compound  space group  theory  result
Cr23C6  No. 225  r2SCAN  Cr–C nearest-neighbor distance 2.13 Å; shortest Cr–Cr bond length 2.42 Å
Cr2Ta2O11  R-3m  r²SCAN+rVV10  Cr–O nearest-neighbor distance 1.57 Å; Ta–O nearest-neighbor distance 1.90 Å
AuAlTe2  Ibam  r²SCAN+rVV10  Au–Te nearest-neighbor distance 2.60 Å; Al–Te nearest-neighbor distance 2.65 Å
Sr2Ru3O10  No. 2  r2SCAN  Ru–O nearest-neighbor distance 1.78 Å; Sr–O nearest-neighbor distance 2.49 Å